Computed values

- ordered HgS<sub>0.25</sub>Se<sub>0.75</sub> (Amm2, #38): DFT (r2SCAN) formation energy -0.2 eV per atom
- Se<sub>5</sub>Te<sub>3</sub>VW<sub>3</sub> (Pm, #6): PET-MAD-S 1.6 (machine-learned potential) (remark: doubtful: it includes the strain energy of another functional's geometry) formation energy -0.5 eV per atom
- ordered Ir<sub>4</sub>Mg<sub>2.5</sub>Cd<sub>0.5</sub>Si (Amm2, #38): hybrid DFT (HSE06) formation energy -0.5 eV per atom
- CoNiAg14 (Cmmm): hybrid DFT (HSE06) (remark: doubtful: it includes the strain energy of another functional's geometry) formation energy 0.1 eV per atom
- CoMo<sub>3</sub>Ni<sub>2</sub>Si<sub>3</sub> (Imm2, #44): DFT-PBEsol formation energy 0.0 eV per atom
- GaO<sub>4</sub>Ta (Pbcn, #60): mBEEF (remark: doubtful: it includes the strain energy of another functional's geometry) formation energy -2.6 eV per atom
- ordered Ga<sub>0.75</sub>Al<sub>0.125</sub>In<sub>0.125</sub>Se<sub>0.5</sub>S<sub>0.5</sub> (Cm, #8): SOGGA (remark: doubtful: it includes the strain energy of another functional's geometry) formation energy -0.6 eV per atom
- Sc4FeCoSi2Ge2 (Cm): DFT-PBEsol formation energy -0.9 eV per atom
- Br<sub>4</sub>K<sub>2</sub>Pt (P4/mmm, #123): DFT-PBEsol formation energy -1.2 eV per atom; vs observed: formation enthalpy -915 kJ/mol, or -1.355 eV/atom (298 K)
- SnZr<sub>8</sub> (I4/mmm, #139): DFT (r2SCAN) formation energy -0.2 eV per atom
- AuC<sub>2</sub>Hf<sub>4</sub>Zn (P-6m2, #187): hybrid DFT (HSE06) (remark: doubtful: it includes the strain energy of another functional's geometry) formation energy -0.7 eV per atom
- Co<sub>5</sub>P<sub>2</sub>Sr (Immm, #71): PET-OMat-S (machine-learned potential) formation energy -0.4 eV per atom
- W2Ru6SiGe3 (I4mm): DFT-PBEsol formation energy -0.3 eV per atom
- ordered Cd<sub>0.8</sub>Zn<sub>0.2</sub>S<sub>0.8</sub>Te<sub>0.2</sub> (Imm2, #44): r2SCAN+rVV10 formation energy -0.8 eV per atom
- VMo4 (C2/m): DFT (LDA) (remark: doubtful: it includes the strain energy of another functional's geometry) formation energy -0.1 eV per atom
- ClTaTe<sub>4</sub> (C2/c, #15): r2SCAN+D3(BJ) formation energy -0.5 eV per atom